Simulation summary

1. K2NaYCl6 (R-3): r2SCAN (remark: doubtful: the cell and its end members may not have kept one structure) ΔH$_{mix}$ relative to K$_{3}$YCl$_{6}$ (R$\bar{3}$) and Na$_{3}$YCl$_{6}$ (R$\bar{3}$) -12.19 meV atom⁻¹